First-principles data

ScInS3 (Cmc21, no. 36) / r2SCAN+rVV10 / lattice thermal conductivity along a at 300 K by the Boltzmann equation in r2SCAN 8.28 W/(m K) / lattice thermal conductivity along b at 300 K by the Boltzmann equation in r2SCAN 1.39 W/(m K) / lattice thermal conductivity along c at 300 K by the Boltzmann equation in r2SCAN 5.89 W/(m K) / free path beyond which half of the heat is carried at 300 K by the Boltzmann equation in r2SCAN 61.2 nm / mean lattice thermal conductivity with one isotope of each element at 300 K by the Boltzmann equation in r2SCAN 5.20 W/(m K) / share of the heat-carrying phonons' scattering that is by four-phonon collisions at 300 K by the Boltzmann equation in r2SCAN 11.1 %
ilmenite-type LiAsO3 / r2SCAN+rVV10 / lattice thermal conductivity along a at 300 K by the Boltzmann equation in r2SCAN 29.38 W/(m K) / lattice thermal conductivity along b at 300 K by the Boltzmann equation in r2SCAN 29.38 W/(m K) / lattice thermal conductivity along c at 300 K by the Boltzmann equation in r2SCAN 8.14 W/(m K) / free path beyond which half of the heat is carried at 300 K by the Boltzmann equation in r2SCAN 56.5 nm / mean lattice thermal conductivity with one isotope of each element at 300 K by the Boltzmann equation in r2SCAN 22.42 W/(m K) / share of the heat-carrying phonons' scattering that is by four-phonon collisions at 300 K by the Boltzmann equation in r2SCAN 6.0 %
Mg3ZnO4 (Cm) / r2SCAN / lattice thermal conductivity along a at 300 K by the Boltzmann equation in r2SCAN 31.87 W/(m K) / lattice thermal conductivity along b at 300 K by the Boltzmann equation in r2SCAN 41.52 W/(m K) / lattice thermal conductivity along c at 300 K by the Boltzmann equation in r2SCAN 30.71 W/(m K) / free path beyond which half of the heat is carried at 300 K by the Boltzmann equation in r2SCAN 66.6 nm / mean lattice thermal conductivity with one isotope of each element at 300 K by the Boltzmann equation in r2SCAN 37.13 W/(m K) / share of the heat-carrying phonons' scattering that is by four-phonon collisions in r2SCAN at 300 K 4.5 %
HgBeS2 (I-42d, no. 122) / r2SCAN / lattice thermal conductivity along a at 300 K by the Boltzmann equation in r2SCAN 2.13 W/(m K) / lattice thermal conductivity along b at 300 K by the Boltzmann equation in r2SCAN 2.13 W/(m K) / lattice thermal conductivity along c at 300 K by the Boltzmann equation in r2SCAN 1.82 W/(m K) / free path beyond which half of the heat is carried at 300 K by the Boltzmann equation in r2SCAN 16.6 nm / mean lattice thermal conductivity with one isotope of each element at 300 K by the Boltzmann equation in r2SCAN 2.04 W/(m K) / share of the heat-carrying phonons' scattering that is by four-phonon collisions at 300 K by the Boltzmann equation in r2SCAN 24.9 %
sulvanite Cu3NbTe4 / r2SCAN+rVV10 / lattice thermal conductivity along a at 300 K by the Boltzmann equation in r2SCAN 5.68 W/(m K) / lattice thermal conductivity along b at 300 K by the Boltzmann equation in r2SCAN 5.68 W/(m K) / lattice thermal conductivity along c at 300 K by the Boltzmann equation in r2SCAN 5.68 W/(m K) / free path beyond which half of the heat is carried at 300 K by the Boltzmann equation in r2SCAN 85.7 nm / mean lattice thermal conductivity with one isotope of each element at 300 K by the Boltzmann equation in r2SCAN 5.78 W/(m K) / share of the heat-carrying phonons' scattering that is by four-phonon collisions at 300 K by the Boltzmann equation in r2SCAN 8.7 %
YAgTe2 (P-421m, no. 113) / r2SCAN+rVV10 / lattice thermal conductivity along a at 300 K by the Boltzmann equation in r2SCAN 1.13 W/(m K) / lattice thermal conductivity along b at 300 K by the Boltzmann equation in r2SCAN 1.13 W/(m K) / lattice thermal conductivity along c at 300 K by the Boltzmann equation in r2SCAN 1.14 W/(m K) / free path beyond which half of the heat is carried at 300 K by the Boltzmann equation in r2SCAN 21.1 nm / mean lattice thermal conductivity with one isotope of each element at 300 K by the Boltzmann equation in r2SCAN 1.13 W/(m K) / share of the heat-carrying phonons' scattering that is by four-phonon collisions at 300 K by the Boltzmann equation in r2SCAN 12.8 %
CaEuTbNbO6 (P-1, no. 2) / r2SCAN (remark: without scattering by spins) / lattice thermal conductivity along a at 300 K by the Boltzmann equation in r2SCAN 2.13 W/(m K) / lattice thermal conductivity along b at 300 K by the Boltzmann equation in r2SCAN 2.16 W/(m K) / lattice thermal conductivity along c at 300 K by the Boltzmann equation in r2SCAN 2.29 W/(m K) / mean lattice thermal conductivity with one isotope of each element at 300 K by the Boltzmann equation in r2SCAN 2.19 W/(m K) / lattice thermal conductivity in its best direction at 300 K by the Boltzmann equation in r2SCAN 2.35 W/(m K)
Er7IrI12 (R-3, no. 148) / r2SCAN / lattice thermal conductivity along a at 300 K by the Boltzmann equation in r2SCAN 0.54 W/(m K) / lattice thermal conductivity along b at 300 K by the Boltzmann equation in r2SCAN 0.54 W/(m K) / lattice thermal conductivity along c at 300 K by the Boltzmann equation in r2SCAN 0.65 W/(m K) / free path beyond which half of the heat is carried at 300 K by the Boltzmann equation in r2SCAN 26.2 nm / mean lattice thermal conductivity with one isotope of each element at 300 K by the Boltzmann equation in r2SCAN 0.58 W/(m K) / share of the heat-carrying phonons' scattering that is by four-phonon collisions at 300 K by the Boltzmann equation in r2SCAN 7.0 %